First-principles data

At the PBE0-D3(BJ)//ωB97X-D3(BJ) level, the gas-phase dissociative ionization e⁻ + SnCl4(PMe3) → SnCl4⁺ + PMe3 + 2 e⁻ (remark: not checked against measurements) shows a 0 K thermochemical threshold energy of 12.08 eV. According to ωB97M-V//ωB97X-D3(BJ), the gas-phase dissociation AlMe(nPr)⁺ → Al(nPr) + CH3⁺ (remark: not checked against measurements) has an E_diss at 0 K of 5.83 eV. According to DFT (LDA), an antiparallel bilayer of HfS2 on H-MoTe2 in AbA AcB stacking (sites lettered from the bottom, anions in capitals, strained to a common lattice) (remark: not checked against measurements; rough, as the gap is nearly or fully closed) has an energy relative to AbA BaC stacking of 63.92 meV per unit cell, a d_int (distance between the layers' facing atomic planes) of 3.693 angstrom and a dipole potential step (upper vacuum relative to lower vacuum) of -363.2 mV. According to harmonic transition-state theory on RPBE//rev-vdW-DF2, the decomposition of adsorbed CH3CH2CH2 to adsorbed CH3CHCH2 and adsorbed H on the nitrogen-terminated (10-11) face of ε-TaN has a log10 of the forward rate constant in s⁻¹ at 200 °C of 11.2, a log10 of the forward rate constant in s⁻¹ at 300 °C of 11.5, a log10 of the forward rate constant in s⁻¹ at 400 °C of 11.8 and a log10 of the reverse rate coefficient in s⁻¹ per surface site at 300 °C, for unit coverages of the reacting species of 6.6. According to r2SCAN+rVV10, the noncentrosymmetric orthorhombic Pca2₁ polymorph of ZrO2 ((101) film at -1% biaxial strain) (remark: not checked against measurements) has an a-axis lattice constant of 5.269 angstrom, a lattice parameter b of 5.010 angstrom and a c-axis lattice parameter of 5.079 angstrom. According to DFT-r2SCAN, an H atom (of a hydroxyl; nearest O at 0.977 and 2.10 Å; its O has In at 2.17 Å (which has 5 O), In at 2.32 Å (6 O), In at 2.43 Å (5 O)) at an O vacancy holding two H (charge +2; as one H on metal and a hydroxyl; the missing O was bonded to 3 In; nearest metals In at 2.1 Å, In at 2.5 Å, Zn at 2.8 Å, In at 2.9 Å and Zn at 3.4 Å) in amorphous In-Ga-Zn-O (In:Ga:Zn = 4:2:3) (remark: such values missed their lab check, which had only other elements; a learned potential made the glass) has a NQCC C_Q for ²H of 0.263 MHz and a quadrupolar asymmetry parameter ηQ of 0.03. According to RPBE//r2SCAN+rVV10, the etch step (*O)3Si(OH) + HF(g) → (*O)2SiF(OH) + *OH (HF breaking the Si-O back bond) on amorphous SiO2 surface bearing 1.4 free OH groups per square nanometer (at the Si that starts bonded to O at 1.62, O at 1.64, O at 1.64 and O at 1.66 Å, whose 1.64 Å bond breaks, 1.45 nm² cell) (remark: not checked against measurements; a lower adsorbed state, with the proton already passed, may exist; one patch of a glass that a learned potential made; one site of one small amorphous model; the surface is metastable, as it has a lower form) has a ΔE_ads prior to reaction (< 0 when bound) of -0.18 eV. At the DFT-PBEsol level, a silver adatom on molybdenum (110) (remark: the same calculation in r2SCAN+rVV10 missed its lab check on barriers) shows a lowest-barrier direction's hop activation energy of 0.190 eV. At the transition-state theory on optB88-vdW//r2SCAN+rVV10 level, tetrakis(dimethylamido)molybdenum adsorbed on a full inhibitor layer of acetic acid (bound by AcOH → C2H3O2* + ½ H2; 7.4 per nm²), less one molecule per cell, on clean tungsten (110) surface (1.48 nm² cell, gas at 10 Pa) (remark: not checked against measurements; with estimated vibrations) shows a log10(equilibrium coverage) of the molecularly adsorbed species at 250 °C, as a fraction of sites and with reactions neglected of -9.8. According to transition-state theory on r2SCAN+rVV10, a single W adatom on Al(111) (remark: this method missed its lab check on barriers; the search for paths was incomplete; functionals disagree on its spin; the prefactor is assumed, and may be tenfold off) has a single-path hopping rate in the most favorable direction at 25 °C of 1.8e+09 s⁻¹, a single-path hopping rate in the most favorable direction at 100 °C of 1.1e+10 s⁻¹, a single-path hopping rate in the most favorable direction at 250 °C of 1e+11 s⁻¹ and a single-path hopping rate in the most favorable direction at 400 °C of 3.8e+11 s⁻¹. According to r2SCAN+rVV10, anatase TiO2 with 1 Dy for Ti and 1 Ta for Ti in 8 formula units (lowest arrangement found, stress-free, space group P1, the ideal anatase cell's axes a ≤ b) (remark: not checked against measurements; functionals disagree on whether it's polar; the cell is polar, so this may be a frozen ferroelectric's response; includes local shifts around the defects) has a P_ionic from formal oxidation states of 5.0 μC cm⁻². At the B3LYP-D4/C-PCM level, the intermediate (INT) along the aqueous-phase pathway for In–O bond breaking by F⁻ in the InF2(H2O)-OIn(OH)2(H2O) cluster model of In2O3 (3 further explicit waters, etchant at 1 mol/L, a path on which the metal first binds the new group; at this point: with the bond whole and a new group other than water on the metal) shows an internuclear distance of the scissile In–O bond to the leaving group of 2.171 angstrom.